First-principles data

* clean Si(001)-2×1, gain peak (mostly the symmetric Ge-H stretch of GeH3 bonded to Ge) in the infrared difference spectrum (after less before, reacting groups only, field normal to the surface, 20 cm-1 line width) of the step GeH4(g) → GeH3* + H* (at neighbouring atoms of two dimers in one row (bare Ge and bare Ge)), 2.4 nm² cell: r2SCAN+rVV10 (remark: the product may have lower forms) vibrational frequency in the harmonic approximation 2129 1/cm
* α-cristobalite SiO2(101) with 4.9 single silanols per nm², band of the Si-O stretch of O bonded to two Si (mixed with the O-Si stretch of SiH3 bonded to O; one mode per cell) at the reacting site after the step O-H* + SiH3(NiPr2) → O-SiH3* + HNiPr2, 1.6 nm² cell: r2SCAN+rVV10 (remark: such values missed their lab check in r2SCAN+rVV10; the product may have lower forms) vibrational frequency in the harmonic approximation 1153 1/cm, harmonic frequency ω of the deuterated analog (D for H) 1146 1/cm